First-principles data

InBP2 (11-20) (P3m1, no. 156), 3.6 Å thick film by r²SCAN → surface energy γ 0.13 J/m²
B2NP (11-20) (R3m, no. 160), 5.8 Å thick film by vdW-DF-cx (remark: doubtful: it includes the strain energy of another functional's geometry) → surface energy γ 0.53 J/m²
SnPbSb2 (11-20) (P-6m2, no. 187), 5.1 Å thick film by GGA-PBE → surface energy γ 0.29 J/m²
TaGeSi (0001) (P3212, no. 153), 11.1 Å thick film by GGA-PBE (remark: doubtful: it includes the strain energy of another functional's geometry) → surface energy γ 1.97 J/m²